Computed values

reaction Ru(dmpd)2* → Ru(CH3C(CH)CHC(CH2)CH3)(dmpd)* + H* on Ru(10-15) precovered with 5.9 O per nm², 1.69 nm² cell, dmpd: 2,4-dimethylpentadienyl
functional: optB88-vdW//rev-vdW-DF2
remark: the same calculation in rev-vdW-DF2 missed its lab check on clean surfaces' barriers; the layer rearranges into a higher form than its reference, and a lower one may exist; the search may have missed a lower arrangement of the layer
activation barrier relative to the adsorbed reactant: 0.55 eV
apparent activation energy relative to the gas-phase reactant: -2.17 eV

reaction Ru(C6H6)(chd)* → Ru(chd)* + C6H6* on Al-terminated RuAl(100) precovered with 1.2 chd per nm², 1.61 nm² cell, chd: 1,3-cyclohexadiene
functional: r2SCAN+rVV10//rev-vdW-DF2
remark: the same calculation in rev-vdW-DF2 missed its lab check on clean surfaces' barriers; DFT didn't follow the whole path
activation barrier relative to the adsorbed reactant: 1.54 eV
apparent activation energy relative to the gas-phase reactant: 0.71 eV

the reaction AlH2(hfac)* → AlH(hfac)* + H* on Al/Cu-terminated η2-CuAl(001) (axes b < c < a), hfac: hexafluoroacetylacetonate
functional: rev-vdW-DF2
remark: this method missed its lab check
activation barrier relative to the adsorbed reactant: 0.61 eV
apparent activation energy relative to the gas-phase reactant: -2.77 eV

the reaction Ni(tmeda)Cl2* → NiCl2* + tmeda* on Al/Ni-terminated NiAl(110) precovered with 21.9 Ni per nm², 1.64 nm² cell, tmeda: tetramethylethylenediamine
functional: optB88-vdW//rev-vdW-DF2
remark: the same calculation in rev-vdW-DF2 missed its lab check on clean surfaces' barriers; the program warned about an electronic state; an adsorbed state may be short-lived; the path may rise further; only an estimate, as no saddle converged
activation barrier relative to the adsorbed reactant: 0.05 eV

the reaction MoCl5* → MoCl4* + Cl* on Mo/Si-terminated tetragonal MoSi2(110)
functional: optB88-vdW//rev-vdW-DF2
remark: the same calculation in rev-vdW-DF2 missed its lab check
activation barrier relative to the adsorbed reactant: 0.39 eV
apparent activation energy relative to the gas-phase reactant: -5.34 eV

reaction Cu(iPr-amd)* → Cu(CH3CH(CH2)NC(CH3)NCH(CH3)CH3)* + H* on Al-terminated θ-CuAl2(001) precovered with 0.5 iPr-amd per nm², 1.83 nm² cell, iPr-amd: N,N'-diisopropylacetamidinate
functional: r2SCAN+rVV10//rev-vdW-DF2
remark: the same calculation in rev-vdW-DF2 missed its lab check on clean surfaces' barriers; the surface itself rearranges
activation barrier relative to the adsorbed reactant: 1.48 eV
apparent activation energy relative to the gas-phase reactant: -3.12 eV
ΔEa,app (covered − clean), with gas-phase reference states: 0.09 eV

reaction Hf(MeCp)2(NH)* → Hf(MeCp)2* + NH* on Hf/N-terminated HfN(100)
functional: optB88-vdW//rev-vdW-DF2
remark: the same calculation in rev-vdW-DF2 missed its lab check; an adsorbate's ring lies on the surface, and has nearly left its metal; the barrier may be far too high, as the path may not begin at the reactant's lowest pose
activation barrier relative to the adsorbed reactant: 2.20 eV

the reaction Si2Cl6* → SiCl2SiCl3* + Cl* on Si-terminated Mo5Si3(110)
functional: rev-vdW-DF2
remark: this method missed its lab check
activation barrier relative to the adsorbed reactant: 0.25 eV
apparent activation energy relative to the gas-phase reactant: -0.27 eV

SiH3SiHSiH3–H bond-breaking step Si3H8* → SiH3SiHSiH3* + H* on Si-terminated TaSi2(10-12) with 3.9 N(CH3)2 nm⁻² preadsorbed, 1.53 nm² cell
functional: rev-vdW-DF2
remark: this method missed its lab check on clean surfaces' barriers; an adsorbed state may be short-lived; it may split as it lands; the saddle has no imaginary mode on a rigid slab; the layer rearranges into a higher form than its reference, and a lower one may exist; the saddle is mainly another motion than the bond's breaking
activation barrier relative to the adsorbed reactant: 0.78 eV

the reaction CH3OH* → CH3O* + H* on Rh(111) precovered with 1.9 (EtCp) per nm², 1.57 nm² cell
functional: rev-vdW-DF2
remark: this method missed its lab check on clean surfaces' barriers
activation barrier relative to the adsorbed reactant: 0.75 eV
transition-state energy relative to the separately adsorbed products: 0.81 eV

CH3F(ads) → CH3(ads) + F(ads) on Ti5Si3(0001) with mixed Si/Ti termination
functional: r2SCAN+rVV10//rev-vdW-DF2
remark: the same calculation in rev-vdW-DF2 missed its lab check; run without spin, with rev-vdW-DF2's change with spin added; the program warned about an electronic state
activation barrier relative to the adsorbed reactant: 0.54 eV
apparent activation energy relative to the gas-phase reactant: -0.15 eV

reaction Ti(N(CH3)2)Cl2* → Ti(N(CH3)2)Cl* + Cl* on Si-terminated C49-TiSi2(021) (axes a < c < b)
functional: r2SCAN+rVV10//rev-vdW-DF2
remark: the same calculation in rev-vdW-DF2 missed its lab check
activation barrier relative to the adsorbed reactant: 0.13 eV

the reaction Ir(CH2CHCHCH2)(Cp)* → Ir(CH2CHCCH2)(Cp)* + H* on Ir(211) precovered with 7.7 NH per nm², 1.82 nm² cell
functional: optB88-vdW//rev-vdW-DF2
remark: the same calculation in rev-vdW-DF2 missed its lab check on clean surfaces' barriers; the barrier may be too high, as the path starts above the reactants' lowest state
activation barrier relative to the adsorbed reactant: 1.16 eV

CH3CH(CH3)CH3* → CH3CH(CH2)CH3* + H* on the Al-terminated D0₂₃ ZrAl3(110) surface
functional: optB88-vdW//rev-vdW-DF2
remark: the same calculation in rev-vdW-DF2 missed its lab check
activation barrier relative to the adsorbed reactant: 1.46 eV
apparent activation energy relative to the gas-phase reactant: 1.03 eV

the reaction cyclo[C(CH2CH3)(SiCl)CHCHCHCH]* → cyclo[C(CH2CH3)(Si)CHCHCHCH]* + Cl* on Co/Si-terminated CoSi2(110)
functional: optB88-vdW//rev-vdW-DF2
remark: the same calculation in rev-vdW-DF2 missed its lab check
activation barrier relative to the adsorbed reactant: 0.65 eV

reaction Mo(PhEt)2* → Mo(PhEt)* + PhEt* on Mo(110) precovered with 9.1 NH per nm², 1.75 nm² cell, PhEt: ethylbenzene
functional: r2SCAN+rVV10//rev-vdW-DF2
remark: the same calculation in rev-vdW-DF2 missed its lab check on clean surfaces' barriers; the program warned about an electronic state; the layer has a lower arrangement that the search missed; the path may rise further; only an estimate, as no saddle converged
activation barrier relative to the adsorbed reactant: 1.56 eV

SiH2I2* dissociation to SiHI2* + H* on the Si-terminated (011) surface of MnP-type RhSi, axes ordered b < a < c, with a precoverage of 12.6 Si per nm², 1.58 nm² cell
functional: optB88-vdW//rev-vdW-DF2
remark: the same calculation in rev-vdW-DF2 missed its lab check on clean surfaces' barriers; the search may have missed a lower arrangement of the layer
activation barrier relative to the adsorbed reactant: 0.34 eV
transition-state energy relative to the separately adsorbed products: 1.13 eV
apparent activation energy relative to the gas-phase reactant: -0.41 eV

reaction WBr5* → WBr4* + Br* on Si-terminated tetragonal WSi2(112) precovered with 3.2 N(CH3)2 per nm², 1.24 nm² cell
functional: r2SCAN+rVV10//rev-vdW-DF2
remark: the same calculation in rev-vdW-DF2 missed its lab check on clean surfaces' barriers; the barrier may be too high, as the path starts above the reactants' lowest state; the surface itself rearranges; the layer rearranges into a higher form than its reference, and a lower one may exist
activation barrier relative to the adsorbed reactant: 0.57 eV
apparent activation energy relative to the gas-phase reactant: -1.39 eV
ΔEa,app (covered − clean), with gas-phase reference states: 2.27 eV

splitting of surface-bound SiHF into surface-bound SiF and one hydrogen adatom on the nickel/silicon-terminated (010) face of NiSi (b the shortest axis, c the longest)
functional: rev-vdW-DF2
remark: this method missed its lab check
activation barrier relative to the adsorbed reactant: 0.33 eV

decomposition of adsorbed CCHCO to adsorbed CHC and adsorbed CO on the Pt(111) surface
functional: r2SCAN+rVV10//rev-vdW-DF2
remark: the same calculation in rev-vdW-DF2 missed its lab check
activation barrier relative to the adsorbed reactant: 0.86 eV

SiBr3* → SiBr2* + Br* on Si-terminated HfSi(210) (b < c < a)
functional: optB88-vdW//rev-vdW-DF2
remark: the same calculation in rev-vdW-DF2 missed its lab check
activation barrier relative to the adsorbed reactant: 0.05 eV

the reaction C2H2* → CHC* + H* on Sc/Si-terminated ScSi(010) (axes c < a < b)
functional: RPBE//rev-vdW-DF2
activation barrier relative to the adsorbed reactant: 0.95 eV
apparent activation energy relative to the gas-phase reactant: -0.45 eV

dissociation of adsorbed Co(CH2CHCH2)(CO)3 into adsorbed Co(CH2CHCH2)(CO)2 and CO on the Co/Si-terminated CoSi(100) surface bearing 5.1 CH3 per nm², 1.56 nm² cell
functional: r2SCAN+rVV10//rev-vdW-DF2
remark: the same calculation in rev-vdW-DF2 missed its lab check on clean surfaces' barriers; the slab's lower magnetic state isn't used
activation barrier relative to the adsorbed reactant: 0.66 eV
apparent activation energy relative to the gas-phase reactant: -0.65 eV

CH3CH(CH2)CH3 loss from adsorbed Al(CH3CH(CH2)CH3)(Cp) to give Al(Cp)* + CH3CH(CH2)CH3* on Al-terminated Ni2Al3(10-11)
functional: r2SCAN+rVV10//rev-vdW-DF2
remark: the same calculation in rev-vdW-DF2 missed its lab check
activation barrier relative to the adsorbed reactant: 0.57 eV

the reaction Ni(CH2CHCH2)2* → Ni(CH2CHCH2)* + CH2CHCH2* on Si-terminated NiSi2(111) precovered with 7.8 H per nm², 1.15 nm² cell
functional: RPBE//rev-vdW-DF2
remark: the layer rearranges into a higher form than its reference, and a lower one may exist
activation barrier relative to the adsorbed reactant: 0.21 eV

SiCl3–Cl bond-breaking step SiCl4* → SiCl3* + Cl* on Si-terminated Mo3Si(110) with 3.7 N(CH3)2 nm⁻² preadsorbed, 1.35 nm² cell
functional: rev-vdW-DF2
remark: this method missed its lab check on clean surfaces' barriers; the search may have missed a lower arrangement of the layer; DFT didn't follow the whole path
activation barrier relative to the adsorbed reactant: 1.16 eV
apparent activation energy relative to the gas-phase reactant: 0.85 eV

CH3N(CH3)CH(O)CHN(CH3)CH3(a) → CH3N(CH2)CHCH(O)N(CH3)CH3(a) + H(a) on the Co(0001) facet
functional: RPBE//rev-vdW-DF2
activation barrier relative to the adsorbed reactant: 0.95 eV